{"compound": "Ta₂VPt", "space_group": "Ama2, #40", "method": "r2SCAN meta-GGA", "states at Fermi level with spin-orbit coupling [per eV per atom]": 0.83, "cohesive energy with spin-orbit coupling [eV/atom]": 6.68}
{"compound": "TaCr₂Si₆", "space_group": "C222, #21", "method": "r2SCAN meta-GGA", "energy of formation [eV per atom]": -0.24}